Calculated properties

| formula | space group | case | functional | remark | result |
|---|---|---|---|---|---|
| SrAl2Se4 | Cccm | at 600 K | r2SCAN+rVV10 | - | frequency ω at which the normalized cumulative κL of 100 nm grains reaches 50% 53 cm-1; frequency ω at which the normalized cumulative κL of 100 nm grains reaches 90% 191 cm-1 |
| RbLaF4 | No. 62 | holes in the valence band | r2SCAN + SOC | The holes are so heavy that they may hop rather than move in bands, which the calculation assumes | Seebeck coefficient (1e+18 cm⁻³ doping, 900 K) 898 μV K⁻¹; Seebeck coefficient (1e+19 cm⁻³ doping, 900 K) 700 μV K⁻¹; Seebeck coefficient (1e+20 cm⁻³ doping, 900 K) 501 μV K⁻¹; Seebeck coefficient (1e+21 cm⁻³ doping, 900 K) 302 μV K⁻¹ |
| SrLaMnNbO6 | No. 7 | - | r2SCAN+U and HSE06 | signs depend on the cell's orientation | piezoelectric constant e31 0.00 C/m2; piezoelectric constant e32 -0.16 C/m2; piezoelectric constant e33 -0.51 C/m2; piezoelectric constant e35 -0.03 C/m2 |
| SrHCl (strontium hydride chloride) | No. 129 | - | r2SCAN meta-GGA | - | static dielectric constant κ 8.6 |